[transition-state theory on r²SCAN+rVV10 (no better than guessing on published processes)] pristine Ru(0001) compared to a-SiO2 with a surface OH density of 4.1 per nm², initial uptake of tricarbonyl(trimethylenemethane)ruthenium after the inhibitor butylamine (100 Pa; a full layer wherever it stays), precursor supplied at 10 Pa (remark: this method missed its lab check on sticking probabilities; first steps on ideal surfaces, not a film's selectivity; one patch of a glass that a learned potential made; the limits are for a further step that takes 1 s or no time; the reference surface relaxed to a lower form; the slab has a lower form; this approach missed its lab check on selectivity; uptake on Ru(0001) is rough): minimum log10 ratio of the uptake rate on Ru(0001) to that on SiO2 at 250 °C = 5.3, minimum log10 ratio of the uptake rate on Ru(0001) to that on SiO2 at 350 °C = 4.5, upper bound on log10 of the uptake-rate ratio, Ru(0001) to SiO2, at 250 °C = 6.8, upper bound on log10 of the uptake-rate ratio, Ru(0001) to SiO2, at 350 °C = 7.8